Simulation summary

Formula & System & Functional & Remark & Infrared intensity (per cell, field normal to the surface) [km/mol] \\
\hline
hydroxylated (101) face of α-cristobalite SiO$_{2}$ with 4.9 OH nm⁻² present as single silanols & band of the O-H stretch of OH bonded to In (one mode per cell) at the reacting site after the step In-O-H* + HfCl4 → In-O-HfCl3* + HCl (earlier: InMe3 binds at O-H and loses Me as CH4, then H2O replaces the grafted group's Me with OH, releasing CH4 (twice)), 1.6 nm² supercell & r2SCAN+rVV10 & not checked against measurements; the product may have lower forms & 15 \\